Hf₀.₅Zr₀.₅O₂ (polar orthorhombic Pca2₁) doped with Ca on 3.12% of the cation sublattice and charge-balanced by vacancies on 1.56% of O sites, biaxially strained (+2%) (111) film, single Zr₁₆Hf₁₅CaO₆₃ SQS, coherent polarization reversal, O-crossing path through Pbcm (cation planes traversed)
functional: HSE06 on r2SCAN+rVV10 geometries
remark: not checked against measurements
polarization switching barrier: 181.2 meV per formula unit

PtBaSi [#198], r2SCAN-relaxed structure
functional: r2SCAN + Boltzmann transport with a constant mean free path
remark: this method missed its lab check
single-band carrier concentration at 295 K from the absolute value of the mean R_H: 0.463 ×10²² cm⁻³
Hall mobility per nanometre of carrier mean free path (T = 295 K): 3.15 cm2/V·s

the gas-phase dissociation Si(NH2)(NMe2)3 → Si(NMe2)3 + NH2
functional: PBE0-D3(BJ)//ωB97X-D3(BJ)
remark: not checked against measurements
bond dissociation energy at 0 K: 4.53 eV

bare (110)-oriented tungsten surface, surface W atom (bonded to H and 10 W, and to Si of the adsorbate; 0.1 Å above the adsorbate-free surface's top heavy atom; one of 6 alike) beside intact adsorbed trisilylamine, coverage 0.88 × 10¹⁴ cm⁻²
functional: r2SCAN ΔSCF on r2SCAN+rVV10 geometries
remark: its lab check passed, but had no case like this; partly dissociated, with a bond stretched by over 18%; at best metastable, as a reacted form is lower
W 4f7/2 core-level binding energy (CLBE, Fermi-level reference, aligned to one measured peak): 31.11 eV
ΔE_B(W 4f7/2) relative to the substrate line: -0.28 eV
W 4f7/2 core-level shift excluding final-state screening, relative to the same line of the substrate: -0.21 eV
final-state contribution to the W 4f7/2 core-level shift relative to the substrate peak: -0.07 eV

gaseous SiCl(OH)3, name: chlorotrihydroxysilane
functional: B2GP-PLYP-D3(BJ)//ωB97X-D3(BJ)
remark: not checked against measurements
vertical ionization energy: 11.82 eV
first adiabatic ionization energy: 10.99 eV

wurtzite AlN in which Hf replaces 2.08% of the cations and C replaces 2.08% of the anions, no applied stress, one SQS realization with cell contents Al₄₇HfCN₄₇
functional: r2SCAN+rVV10
remark: not checked against measurements
unit-cell parameter a: 3.121 Å
unit-cell parameter c: 4.966 Å

Al₂Cu [#140], H at a vacancy trap on the Al sublattice, H at a site neighboring 2 Al
functional: r2SCAN meta-GGA
minimum H-Al distance: 1.71 Å
H distance to the closest unrelaxed Al site (occupied sites only): 1.57 Å
H displacement from the center of the nearest Al vacancy: 2.0 Å

alpha-quartz SiO₂, niobium-on-silicon substitution (NbSi), M_tot = 1 μ_B at q = 0, M_tot = 2 μ_B at q = -1
functional: HSE06 hybrid DFT
remark: such energies were too low in their lab check
Franck-Condon photoionization energy for electron release from charge -1: 2.41 eV
vertical luminescence energy for valence-band hole capture, initial defect charge -1: 5.41 eV

hydroxyl-covered monoclinic HfO₂(1̄11) with OH densities of 2.3 nm⁻² (terminal) and 2.3 nm⁻² (bridging), Cl atom (bonded to B, and to Hf of the surface; one of 2 alike) of intact adsorbed BCl3, coverage 0.76 × 10¹⁴ cm⁻²
functional: r2SCAN+rVV10
remark: a bond of the surface opens
d(Cl–B): 1.89 Å
r(Cl_ads–Hf_surf): 3.06 Å
perpendicular height above the outermost heavy atom of the adsorbate-free substrate: 0.9 Å

gas-phase dissociative electron attachment e⁻ + AlCl2(NHMe) → AlCl(NHMe) + Cl⁻
functional: ωB97M-V//ωB97X-D3(BJ)
remark: not checked against measurements
thermochemical onset at 0 K: 1.60 eV

amorphous Al₂O₃ on an amorphous InGaZn₄O₇ substrate, O atom (bonded to 2 Al at 1.75 to 1.84 Å and 2 Zn at 2.01 to 2.12 Å; 0.1 Å into the amorphous Al2O3 from the interface) in a stack
functional: HSE06 hybrid DFT
remark: one small model of the interface
ground-state O partial charge from intrinsic atomic orbitals: -1.08 e

non-crystalline In–Ga–Zn oxide with [In]:[Ga]:[Zn] = 2:1:2, O atom (bonded to 2 In, 1 Ga and 1 Zn at 1.91 to 2.32 Å), pristine, quenched model 2
functional: r2SCAN meta-GGA
remark: such values missed their lab check; a learned potential made the glass; the sign means little, as η is near 1
¹⁷O NMR quadrupolar coupling parameter C_Q: 2.69 MHz
quadrupolar asymmetry parameter η_Q: 0.96